DFT results

compound, symmetry, case, method, remark, result
extra Ru atom in organosilicate glass (SiCOH) with one methyl group to three Si, -, "q = -1, E_F = E_g/2 above the VBM, average of the lowest-energy sites of all cells", HSE06 on r²SCAN geometries, not checked against measurements; the glass is a bond-switching model, dissolution energy with respect to a free Ru atom 0.72 eV
"Zr-doped polar orthorhombic (Pca2_1) HfO2 with Zr on 25% of cation sites, the dopants filling adjacent cation planes normal to the polar phase's c axis in turn", -, "lowest unconstrained ferroelectric switching pathway identified for 32 f.u., Hf24Zr8O64 supercell, zero external stress", DFT (r2SCAN), not checked against measurements, ferroelectric switching barrier 63.7 meV per formula unit
83°-misoriented asymmetric (1 0 -1)/(-3 3 -2) grain boundary in C11b-phase WSi2, -, -, DFT-PBEsol, not checked against measurements, grain boundary energy 1.79 J m⁻²
B3 AlAs, -, "antimony-for-aluminum substitution, charge state 0, defect concentration 1×10²⁰ cm⁻³, T = 300 K, within the RTA", PBEsol (partly with r²SCAN force constants) + T-matrix and Boltzmann transport, "the same calculation in r2SCAN missed its lab check; from a small supercell, whose images affect the defect strongly", phonon frequency at 50% thermal conductivity accumulation 2.6 THz; phonon mean free path at 50% cumulative thermal conductivity 84 nm
gas-phase reaction W(NEt2)5 → W(NEt2)4 + NEt2, -, -, PBE0-D3(BJ), -, "d_reactant(W-N), leaving ligand 2.035 Å; total Wiberg-Mayer bond order to the leaving ligand 0.87; relaxed force constant of the dissociating bond 265 N/m; Bader charge of the leaving ligand in the reactant -0.51 e; electronic bond dissociation energy without fragment relaxation 370 kJ/mol"
freestanding (100)-oriented nonpolar Pbcn Hf0.5Zr0.5O2 thin film with a thickness of 6 cation layers, -, "(hkl) in the 4.9 × 5.7 × 5.2 Å cell setting, Hf/Zr ordered in alternate planes, in-plane ε_xx = ε_yy = -1.5%, no adsorbates", r²SCAN+rVV10, not checked against measurements, "in-plane stress along the 5.13 Å cell edge in the bulk crystal at the same strain (tensile positive) -2.63 GPa; bulk stress σ_yy at the same strain (y in-plane and perpendicular to the 5.13 Å cell edge, tension positive) -1.08 GPa; absolute in-plane shear stress of the equally strained bulk along the 5.13 Å lattice vector 0.00 GPa"
TiN(100) (clean surface), -, "bis(tert-butylimido)bis(dimethylamido)molybdenum adsorbed on a full inhibitor layer of butylphosphonic acid (bound by BuPO3H2 → PC4H10O3* + ½ H2; 5.6 per nm²), 1.78 nm² supercell", r²SCAN+rVV10, its electronic state is in doubt, nearest molecule-to-inhibitor H-H distance 2.34 Å; vertical distance of the precursor's Mo above the undisturbed layer's highest heavy atom 4.5 Å; net Bader charge on the adsorbed molecule 0.01 e
amorphous InGaZnO4 (cooled at 270 K/ps), -, "O atom (bonded to 1 In and 2 Ga; 2.24 Å from the defect) at an O vacancy (charge 0; the missing O was bonded to 1 In, 2 Ga and 1 Zn; nearest metals In at 1.2 Å, Ga at 1.7 Å, Ga at 2.3 Å, Zn at 2.6 Å and In at 3.6 Å)", LAK on r²SCAN geometries, such values missed their lab check; a learned potential made the glass, ¹⁷O quadrupole coupling C_Q (eQV_zz/h) 4.98 MHz
RhHCl2_ads on rhodium (111), -, -, r²SCAN+rVV10//rev-vdW-DF2, the same calculation in rev-vdW-DF2 missed its lab check; the slab's lower magnetic state isn't used, "formation energy, ΔE_form, using solid Rh, HCl gas and H2 gas as references -2.04 eV"
monoclinic HfO2, "P21/c, No. 14", fluorine interstitial, DD-RSH-CAM, the guest may have taken a host atom's site, "nearest-neighbour F–Hf distance, charge state +1 2.15 Å"
gaseous tetrakis(ethylmethylamido)titanium (Ti(NEtMe)4), -, "N atom (bonded to 2 C and Ti; one of 4 alike), isolated, in vacuum", RPBE ΔSCF on r²SCAN+rVV10 geometries, -, binding energy E_b of the nitrogen 1s level with respect to the vacuum level on a scale anchored to one measured peak 402.53 eV; ΔE_B(N 1s) relative to N bound to 3 H in NH3(g) -2.99 eV
bare anatase TiO2(101), -, "N atom (in C6H18HfN3; bonded to 2 C and Hf) of the adsorbed product of the step Hf(NMe2)4 → Hf(NMe2)3* + NMe2*, coverage 0.86 per nm²", r²SCAN ΔSCF on r²SCAN+rVV10 geometries, "its lab check passed, but had no case like this; the product may have lower forms", "N 1s core-level binding energy (CLBE, from the surface's pre-adsorption vacuum level, aligned to one measured peak) 403.30 eV"
a bilayer of α-In2Se3-type In2S3 (fourfold side down) with its upper layer shifted 5/12 of the cell's long diagonal from AbBcA AcCbA stacking, -, "sites lettered from the bottom, anions in capitals, AbBcA BaAcB is at 1/3", r²SCAN+rVV10, "not checked against measurements; rough, as the gap is nearly or fully closed; a layer's own planes slip at some shifts, so it may keep its form only by symmetry", "energy relative to AbBcA BaAcB stacking 10.26 meV per unit cell; interlayer separation measured between the facing planes of atoms 3.060 Å; Δφ (electrostatic potential in vacuum, above minus below) -3169.6 mV"
"Pca2₁ ZrO2 with 3.12% Ba on cation sites, compensated by vacancies on 1.56% of O sites", -, "(001) layer under equibiaxial strain of -3%, one Zr31BaO63 special quasi-random cell, domain-wall-free switching with interchange of spacer and polar sublayers", DFT-PBEsol, the same calculation in r2SCAN+rVV10 missed its lab check; real films switch at far lower fields, "intrinsic coercive field for forward switching, from the steepest slope of the energy path 10.7 MV/cm; E_c,int from the path's maximum slope, backward direction 7.7 MV/cm"
gaseous ReH, -, name: rhenium monohydride, CCSD(T)//ωB97X-D3(BJ), "not checked against measurements; includes a large, rough spin-orbit shift", vertical photodetachment energy of the anion 0.71 eV
clean Ru(0001), -, "tricarbonyl(trimethylenemethane)ruthenium adsorbed on a full inhibitor layer of methanesulfonic acid (bound by MeSO3H → CH3SO3* + ½ H2; 5.7 per nm²), less one molecule per cell,, A = 1.57 nm², P = 10 Pa", transition-state theory on optB88-vdW//r²SCAN+rVV10, not checked against measurements; with estimated vibrations, "log10 of the equilibrium fractional coverage by the intact molecule at 250 °C, ignoring reactions -6.9"